DFT results

r²SCAN run on amorphous InGaZnO₄ (a-InGaZnO₄), Ga atom (bonded to 4 O; 3.19 Å from the defect) at an O vacancy (charge 0; the missing O was bonded to 1 In, 1 Ga and 1 Zn; nearest metals Ga at 1.8 Å, In at 2.1 Å, Zn at 2.4 Å, Ga at 2.8 Å and Ga at 3.2 Å) (remark: not checked against measurements; a learned potential made the glass; it may ionize in a larger cell; with the core hole its sign may differ) finished: initial-state Ga 1s core-level binding energy shift relative to the Ga average in the defect-free film = 0.04 eV, initial-state ΔBE(Ga 1s) vs. the same atom without the defect = 0.10 eV
r²SCAN run on amorphous ternary oxide containing indium and gallium in a mole ratio of 1 to 1, Ga atom (bonded to 4 O; 3.23 Å from the defect) at an O vacancy (charge 0; the missing O was bonded to 2 In and 1 Ga; nearest metals Ga at 1.5 Å, In at 1.7 Å, In at 2.7 Å, Ga at 3.1 Å and Ga at 3.2 Å) (remark: not checked against measurements; a learned potential made the glass; with the core hole its sign may differ) finished: initial-state Ga 1s core-level binding energy shift relative to the Ga average in the defect-free film = 0.06 eV, initial-state ΔBE(Ga 1s) vs. the same atom without the defect = 0.16 eV
r²SCAN run on amorphous Ga2O3, Ga atom (bonded to 4 O; 3.83 Å from the defect) at an O vacancy holding one H (charge -1; as H on metal; the missing O was bonded to 3 Ga; nearest metals Ga at 1.7 Å, Ga at 1.9 Å, Ga at 2.3 Å, Ga at 3.4 Å and Ga at 3.6 Å) (remark: not checked against measurements; a learned potential made the glass; metals trap two of the electrons, and in HSE06 such forms are almost never as stable as charge +1; without the cell's charged background, about 0.2 eV higher per unit of positive charge; with the core hole its sign may differ) finished: initial-state Ga 1s core-level binding energy shift relative to the Ga average in the defect-free film = 0.16 eV, initial-state ΔBE(Ga 1s) vs. the same atom without the defect = 0.26 eV
r²SCAN run on non-crystalline In–Ga–Zn oxide with [In]:[Ga]:[Zn] = 1:3:2, Ga atom (bonded to 4 O; 3.69 Å from the defect) at an O vacancy holding one H (charge -1; as H on metal; the missing O was bonded to 3 Ga; nearest metals Ga at 1.4 Å, In at 2.1 Å, Zn at 2.4 Å, Ga at 3.3 Å and Ga at 3.4 Å) (remark: not checked against measurements; a learned potential made the glass; metals trap two of the electrons, and in HSE06 such forms are almost never as stable as charge +1; without the cell's charged background, about 0.2 eV higher per unit of positive charge; with the core hole its sign may differ) finished: initial-state Ga 1s core-level binding energy shift relative to the Ga average in the defect-free film = -0.22 eV, initial-state ΔBE(Ga 1s) vs. the same atom without the defect = -0.07 eV